amorphous HfAlNbOx (Hf:Al:Nb = 62:32:6)
functional: r2SCAN with HSE06's shift
remark: a learned potential made the glass
theoretical Tauc optical gap: 4.64 eV
optical constant n at 633 nm: 1.995

amorphous Al52Si27Ti11Hf10 oxide
functional: r2SCAN with HSE06's shift
remark: a learned potential made the glass
theoretical Tauc optical gap: 4.37 eV
optical constant n at 633 nm: 1.729

amorphous Si-Al-Zr-O-N (cation ratio Si:Al:Zr = 56:25:19, N/(N+O) = 0.24)
functional: r2SCAN with HSE06's shift
remark: a learned potential made the glass
theoretical Tauc optical gap: 4.28 eV
optical constant n at 633 nm: 1.830

amorphous Si-Al-O-N (cation ratio Si:Al = 65:35, N/(N+O) = 0.53)
functional: r2SCAN with HSE06's shift
remark: a learned potential made the glass
theoretical Tauc optical gap: 4.94 eV
optical constant n at 633 nm: 1.826

amorphous Ge–Te–S (38 at.% Ge, 24 at.% Te and 38 at.% S)
functional: r2SCAN with HSE06's shift
remark: a learned potential made the glass; this method failed a lab check: Tauc gap, between like materials
theoretical Tauc optical gap: 0.968 eV

amorphous Al-Hf-O-N (cation ratio Al:Hf = 62:38, N/(N+O) = 0.19)
functional: r2SCAN with HSE06's shift
remark: a learned potential made the glass
theoretical Tauc optical gap: 4.41 eV
optical constant n at 633 nm: 1.969

amorphous Bi25Hf6Zr5Te64 oxide
functional: r2SCAN with HSE06's shift
remark: a learned potential made the glass
theoretical Tauc optical gap: 3.63 eV
optical constant n at 633 nm: 2.177

amorphous As50Se50
functional: r2SCAN with HSE06's shift
remark: a learned potential made the glass; this method failed a lab check: Tauc gap, between like materials
theoretical Tauc optical gap: 1.29 eV